SevenNet-l3i5 (machine-learned potential) gives TiCuAl4 [Cmmm] an incompressibility of 85 GPa.
MACE-MPA-0 (machine-learned potential) gives InBNP [Pmc21] an incompressibility of 89 GPa.
GGA-PBEsol gives MgLi2SiTe4 [I-42m] an incompressibility of 29 GPa.
GGA-PBEsol predicts that Cs2HgGeS4 [C2] has an incompressibility of 25 GPa.